* gas-phase ion-pair formation e⁻ + Si(GeH3)(NMe2)3 → Si(NMe2)3⁺ + GeH3⁻ + e⁻: PBE0-D3(BJ)//ωB97X-D3(BJ) (remark: not checked against measurements) thermochemical threshold energy at 0 K 6.54 eV
* an extra Zn atom in amorphous La2O3, charge 0, mean over cells' lowest sites: r2SCAN+rVV10 on r2SCAN geometries (remark: not checked against measurements; a learned potential made the glass; charge or spin leaves the guest in some cells; the glass settled further in some cells) solution energy (against bulk Zn) 1.05 eV, solution energy (against a free Zn atom) -0.64 eV
* interstitial O near the a-HfO2/a-SiO2 interface, defect bonded to 1 Hf and 1 Si at q = 0 and to 2 Hf and 1 Si at q = -2, located in amorphous HfO2 2.1 Å from interface 2: HSE06 hybrid DFT (remark: one site in one model; the defect moves or rebonds away from this site; its depth differs with its charge; this method missed its lab check; includes rebonding) mass-weighted displacement ΔQ between the charge states (0/-2) 21.4 amu^½ Å
* tetragonal Nb4N3 (space group #139): r2SCAN meta-GGA bulk modulus (uniform strain with no internal relaxation) 301 GPa
* gaseous Cr(CO)4(PMe3)⁺, quartet, cation of: tetracarbonyl(trimethylphosphine)chromium: r2SCAN-D4//ωB97X-D3(BJ) (remark: a ground state's spin is unsure) electronic energy of the doublet relative to the quartet -0.20 eV
* the gas-phase ligand exchange AlH(C2H5)2 + BH3 → AlH2(C2H5) + BH2CH2CH3: ωB97X-D3(BJ) reaction entropy at 298 K and 1 bar 28.7 J/(mol K), zero-point contribution to the reaction enthalpy 0.8 kJ/mol
* free-standing Hf0.5Zr0.5O2 slab (parent phase: monoclinic P21/c, orientation: (-111), cation layers: 6), Hf and Zr in alternate planes, bare, 2 Nd on Hf sites and 1 O vacancy per 44 Å² cell, dopants in the outermost cation layer: LDA on r2SCAN+rVV10 geometries (remark: not checked against measurements) solution energy (taking up hexagonal Nd2O3 and giving off monoclinic HfO2) -0.551 eV per Nd, change on doping in the vacuum-level step (face near the dopants minus far face) -1.32 eV
* anatase titanium dioxide, Mg-H pair (Mg_Ti–H_i), charge 0, spin 1/2, about Cs symmetry, nucleus: O with 3 Ti at 1.93 to 1.99 Å, 2.71 Å from the atom with the most spin, mean of 2 alike: r2SCAN on HSE06 geometries (remark: this charge is never the stable one; in a test radical the isotropic part was over 25% off the all-electron value) isotropic ¹⁷O hyperfine coupling a -11.5 MHz, axial ¹⁷O hyperfine coupling b (A∥ = a + 2b) -7.90 MHz
* a-SiO2, surface OH number density = 4.1 per nm², etch step (*O)2Si(OH)2 + HF(g) → (*O)2SiF(OH) + H2O(g) (HF replacing OH), starting geometry around one Si atom: Si-O bonds of 1.60, 1.63, 1.64 and 1.64 Å, in a cell of 1.45 nm²: r2SCAN+rVV10 (remark: this method missed its lab check on barriers; one patch of a glass that a learned potential made; one site of one small amorphous model; the surface is metastable, as it has a lower form) activation barrier (from the adsorbed state) 0.99 eV
* CHCO* on Al/Ru-terminated RuAl(110): rev-vdW-DF2 net Bader charge on the adsorbate -1.53 e, work function change on adsorption (one adsorbate per 1.01 nm²) 0.07 eV, highest harmonic wavenumber of the adsorbate 3026 cm-1
* all-amorphous HfO2-on-InGa3Zn2O8 stack, O atom (bonded to 1 Ga at 1.79 Å and 2 Zn at 1.93 to 1.94 Å; 2.5 Å from the defect's centre; 0.5 Å into the amorphous InGa3Zn2O8 from the interface) at an O vacancy with added 2 F (charge 0; 2.4 Å into the amorphous InGa3Zn2O8 from the interface) in a stack: r2SCAN ΔSCF on HSE06 geometries (remark: atoms' shifts narrowly missed their lab check; one small model of the interface) core-level O 1s binding-energy shift (relative to the same atom without the defect) 0.41 eV
* Ga atom dissolved interstitially in amorphous Zn2SiO4, defect charge +3, EF at mid-gap, mean over cells (lowest-energy site in each): DD-PBE0 on r2SCAN geometries (remark: not checked against measurements; a learned potential made the glass) solution energy (against a free Ga atom) -5.28 eV
* 4-layer GaSe with AbbA CaaC AbbA BccB stacking, stacking listed bottom to top, anions in uppercase: rev-vdW-DF2 (remark: not checked against measurements) valence band maximum relative to the vacuum above -5.451 eV, conduction band minimum relative to the vacuum above -4.425 eV
* the reaction Co(CO)3(NO)* → Co(CO)2(NO)* + CO* on Co/Si-terminated CoSi(100) precovered with 4.3 I per nm², 1.17 nm² cell: optB88-vdW//rev-vdW-DF2 (remark: the same calculation in rev-vdW-DF2 missed its lab check on clean surfaces' barriers; the surface itself rearranges; an adsorbed state may be short-lived; the barrier may be far too high, as the top wasn't joined to the reactant; no saddle, as the path falls straight to the products) energy of the proposed path's top above the adsorbed reactant 0.72 eV
* amorphous mixed oxide of indium, gallium and zinc in the atomic proportions 4:1:1, O atom (bonded to 2 In and 1 Ga; 2.61 Å from the defect) at an O vacancy holding two H (charge 0; as two H on metals; the missing O was bonded to 4 In; nearest metals In at 2.1 Å, In at 2.2 Å, In at 2.3 Å, In at 2.4 Å and Ga at 3.2 Å): r2SCAN meta-GGA (remark: not checked against measurements; a learned potential made the glass; with the core hole its sign may differ) initial-state O 1s binding-energy shift (relative to its element's mean in the defect-free film) 0.28 eV, initial-state O 1s binding-energy shift (relative to the same atom without the defect) -0.07 eV
* Ge(110), with one H on each top Ge atom, etch step (*Ge)(*GeH)2GeCl + HCl(g) → (*GeH)2GeCl2 + *GeH (HCl breaking the Ge-Ge back bond), 1.36 nm² cell: transition-state theory on RPBE//r2SCAN+rVV10 (remark: r2SCAN+rVV10 missed its lab check on barriers) log10 of the rate of crossing the barrier in s⁻¹ (from the gas at 1 Torr, per free site, 25 °C) -29.4, log10 of the rate of crossing the barrier in s⁻¹ (from the gas at 1 Torr, per free site, 250 °C) -15.2, log10 of the rate of crossing the barrier in s⁻¹ (from the gas at 1 Torr, per free site, 600 °C) -7.5
* the reaction Rh(cod)* + O* → Rh(cyclo[CH2CH2CHCHCH2CHCHCH])* + OH* on Rh(100), cod: 1,5-cyclooctadiene: rev-vdW-DF2 C-H distance in the transition state (breaking bond) 1.42 Å, H-O distance in the transition state (forming bond) 1.19 Å, magnitude of the transition state's imaginary frequency (rigid slab) 1377 cm-1, net Bader charge on the adsorbate in the transition state -0.33 e, zero-point correction to the forward barrier -0.16 eV
* a-Al2O3/bixbyite In2O3(001), O atom (bonded to 3 Al at 1.73 to 1.90 Å; 2.2 Å from the defect's centre; 2.4 Å into the amorphous Al2O3 from the interface) at an O vacancy (charge 0; 1.9 Å into the amorphous Al2O3 from the interface) in a stack: PBEsol ΔSCF on HSE06 geometries (remark: atoms' shifts narrowly missed their lab check; one small model of the interface; includes this model's interface dipole) core-level O 1s binding-energy shift (relative to the mean line inside the bixbyite In2O3 without the defect) 0.84 eV, initial-state part of the O 1s shift (relative to the mean line inside the bixbyite In2O3 without the defect) -0.34 eV, final-state (screening) part of the O 1s shift (relative to the mean line inside the bixbyite In2O3 without the defect) 1.18 eV
* gaseous Mo(NtBu)2(NMe2)2, name: bis(tert-butylimido)bis(dimethylamido)molybdenum: binary-encounter-Bethe (BEB) theory on G0W0 levels//ωB97X-D3(BJ) (remark: not checked against measurements) total electron-impact ionization cross section at 50 eV 49.9 Å², total electron-impact ionization cross section at 70 eV 52.5 Å², total electron-impact ionization cross section at 100 eV 50.8 Å², total electron-impact ionization cross section at 200 eV 40.0 Å², total electron-impact ionization cross section at 500 eV 23.4 Å², total electron-impact ionization cross section at 1000 eV 14.1 Å²
* tetragonal titanium trialuminide (space group #139), Mn diffusion via vacancies, Mn substituting for Al together with an Al vacancy as the initial state, whose lowest-energy solute-vacancy complex places Mn on an Ti site: RPBE on r2SCAN geometries (remark: not checked against measurements; a lower, disordered structure isn't counted; the host rearranges differently round the pair and the lone vacancy) solute-vacancy binding energy (positive if they attract) 0.14 eV
* Re_3 cluster on the bare buckled-dimer Si(100) surface in its p(2×2) cell, putative ground state, reactive adsorption included: r2SCAN+rVV10 (remark: an atom lies within the surface; the lowest form lies wholly beneath the top layer; it reacts with the surface, and a lower structure may well be missing) shortest Re-Re distance within the cluster 3.02 Å, shortest distance to a surface Si atom 2.34 Å, net Hirshfeld spin moment on the cluster 0.3 μB, adhesion energy against the free cluster frozen in this shape (positive if bound) 18.49 eV
* monoclinic IGZO (space group #10), Li-F pair (Li_Zn–F_i), ordered-cation model, N↑ − N↓ equivalent to 4 μB at q = +2 and 3 μB at q = +1: DD-r2SCAN + one-dimensional multiphonon theory with HSE06 coupling (remark: the same atoms are lower as another defect; from an extrapolated curve; other routes probably dominate; such values missed their lab check badly, and real capture can be far faster) direct multiphonon capture cross-section at 300 K (electron capture at charge +2) 1.6e-22 cm²
* Ru(0001) with a (2×2) O adlayer at quarter-monolayer coverage in hcp hollows, band of the symmetric In-C stretch of CH3 bonded to In (one mode per cell) at the reacting site after the step InMe3 → InMe2* + Me*, computational cell 1.0 nm² in area: r2SCAN+rVV10 (remark: the product may have lower forms) mean length of the stretching bonds 2.130 Å, Cartesian force constant between the bond's two atoms (along the bond) 10.6 eV/Å²
* HCHO adsorbed on a (110) molybdenum surface already carrying 2.3 acetylacetonate groups per square nanometer, 1.75 nm² cell, acac: acetylacetonate: r2SCAN+rVV10//rev-vdW-DF2 (remark: the same calculation in rev-vdW-DF2 missed its lab check on clean surfaces; the layer has a lower arrangement that the search missed; the clean surface's cell may differ in width) change in adsorption energy from the clean surface (positive if weaker) 0.21 eV